Formula & Space group & Method & Average distance from Se to its 4 nearest neighbors [Å] \\
\hline
ordered CdS0.2Te0.2Se0.6 & P1 & DFT-HSE06 & 2.666 \\
Mg2HgZnTeSe3 & Pmm2 & DFT-r2SCAN & 2.597 \\
Y4Te3Se4 & C2/m & DFT-r2SCAN & 2.854 \\
ZnBeTeSe & P1 & DFT-r2SCAN & 2.380 \\